When the fcc Ir(111) / one sheet of 2H-TaS2 / fcc Ir(111) junction (listed from the bottom up, matched at 13:9:13 surface cells, strained by up to 1%, each crystal's close-packed rows turned from the last one's by 14° then 14°, the two leads twinned, taking the sheet's zigzag rows) is calculated with r2SCAN+rVV10 (remark: an idealized interface), the interlayer spacing (between the 2H-TaS2 and the upper Ir) is 2.26 Å, the shortest S-Ir distance (between the 2H-TaS2 and the upper Ir) is 2.31 Å and the shortest Ta-Ir distance (between the 2H-TaS2 and the upper Ir) is 3.72 Å. We ran transition-state theory on rev-vdW-DF2//r2SCAN+rVV10 on the reaction Mo(cht)(CO)3 → Mo(cht)(CO)2* + CO (Mo(cht)(CO)3 = tricarbonyl(cycloheptatriene)molybdenum) at a full inhibitor layer of acetylacetone (enol) (bound by Hacac + NH2* → C5H7O2* + NH3; 3.4 per nm²) on a-Si3N4 with 4.3 NH2/nm² and 4.3 NH/nm² (surface cell area 1.16 nm², p = 10 Pa) (remark: not checked against measurements; from a constrained structure, not a true saddle; its edge-sharing tetrahedra may be unusually reactive; one patch of a glass that a learned potential made; the final products' energy is unknown; the slab has a lower form; with estimated vibrations) and found that its log10 of the net turnover frequency in s⁻¹ at 150 °C, neglecting competing reactions is -72.8, its log10 of the net turnover frequency in s⁻¹ at 250 °C, neglecting competing reactions is -59.2 and its log10 of the net turnover frequency in s⁻¹ at 350 °C, neglecting competing reactions is -50.0. We ran RPBE ΔSCF on r2SCAN+rVV10 geometries on a C atom (bonded to H, 2 C and Co, and to 2 Mo of the surface) of intact adsorbed CoCp2 on pristine Mo(110) (surface coverage 0.89 nm⁻²) (remark: not checked against measurements; partly dissociated, with a bond stretched by over 18%) and found that its C 1s CLS relative to C coordinated to 4 H in an isolated CH4 molecule, with the pre-adsorption surface work function added is -1.52 eV. When gaseous SH(NEt2)⁻ (doublet, in loosely held pieces, anion of: (diethylamido)hydridosulfur) is calculated with ωB97X-D3(BJ), the minimum S-H distance is 1.346 angstrom and the distance between the sulfur and nitrogen atoms is 4.166 angstrom.